α-cristobalite SiO2(101) with 4.9 single silanols per nm², O atom (bonded to C and Al; accepting an H bond from O; one of 2 alike) of intact adsorbed Al(OiPr)3, coverage 0.61 per nm² by r2SCAN ΔSCF on r2SCAN+rVV10 geometries (remark: its lab check passed, but had no case like this) -> O 1s XPS binding energy referred to the vacuum level of the surface before adsorption and calibrated to a single measured peak 536.53 eV, O 1s binding energy shift relative to the substrate peak -1.45 eV, O 1s initial-state shift vs. the substrate line -1.16 eV, core-hole screening contribution to the O 1s BE shift relative to the substrate signal -0.29 eV
the reaction cyclo[C(CH3)CH2CH2CH2CH2]* → cyclo[C(CH3)CH2CH2CH2CH]* + H* on Si-terminated ZrSi2(021) (axes c < a < b) by harmonic transition-state theory on r2SCAN+rVV10//rev-vdW-DF2 (remark: the same calculation in rev-vdW-DF2 missed its lab check on barriers) -> log10(k1/s⁻¹), forward step, T = 200 °C -1.1, log10(k1/s⁻¹), forward step, T = 300 °C 1.2, log10(k1/s⁻¹), forward step, T = 400 °C 2.9, lg(k_rev/s⁻¹) at 300 °C, site-normalised, unit coverages 0.3
an isolated pair of neutral Ne and Lu atoms, lowest electronic state found, head-on collision, by centre-of-mass energy by scalar-relativistic LDA (remark: not checked against measurements) -> closest-approach distance at 1 eV 1.963 Å, closest-approach distance at 3 eV 1.707 Å, closest-approach distance at 10 eV 1.448 Å, closest-approach distance at 30 eV 1.205 Å, closest-approach distance at 100 eV 0.929 Å, closest-approach distance at 300 eV 0.709 Å
perovskite-type SrTiO3 with 1 W on the Ti sublattice and 1 vacancy on the Sr sublattice per 8 formula units, lowest arrangement found, stress-free, space group R3, pseudocubic axes a ≤ b ≤ c by DFT-PBEsol (remark: not checked against measurements) -> lattice parameter a 3.891 Å, cell length b 3.891 Å, cell length c 3.891 Å, cell volume per formula unit 58.93 Å3, mean bridging-anion bond angle between neighbouring octahedra 170.4 °
W (tungsten) (Im-3m, #229), unsupported (110) film with a thickness of 1.12 nm, made, 5 ML thick by PBEsol on rescaled r2SCAN geometries (remark: not checked against measurements) -> formation energy per atom relative to the parent bulk crystal at 0 K 0.633 eV per atom, (E − E_bulk)/A at 0 K (A the nominal surface area) 3.60 J m⁻²
interstitial fluorine in low-density amorphous InGaZnO4 (5.24 g/cm³), EF = E_CBM, μ = ½E(F2) by DFT-r2SCAN (remark: a learned potential made the glass; not checked against measurements) -> standard deviation of the formation energy over sites, charge state -1 0.24 eV
Ru(PF3) adsorbed on Ru(0001) by RPBE//rev-vdW-DF2 (remark: the same calculation in rev-vdW-DF2 missed its lab check; a bond is so stretched that an adsorbate may be little more than its pieces; a ligand is bound by another atom than usual) -> formation energy referenced to solid Ru and gas-phase HF, PH3 and H2 -0.86 eV
gas-phase dissociation Me2NNH2 → CH3NNH2 + CH3, parent molecule: 1,1-dimethylhydrazine by ωB97M-V//ωB97X-D3(BJ) (remark: not checked against measurements) -> bond dissociation energy (BDE) at 0 K 2.68 eV